Calculated properties

According to DFT-r2SCAN, AlSiP in R3m (remark: without LO-TO splitting) has an ω_max(Γ) of 499 cm^-1. According to DFT-r2SCAN, PtSi3As2 in P1 (remark: without LO-TO splitting) has an ω_max(Γ) of 462 cm^-1. According to r²SCAN+rVV10, Sb2F7 in P2_1/m (remark: without LO-TO splitting) has an ω_max(Γ) of 666 cm^-1. According to r²SCAN+rVV10, AgCuZnSnTe4 in I-4 (remark: without LO-TO splitting) has an ω_max(Γ) of 191 cm^-1.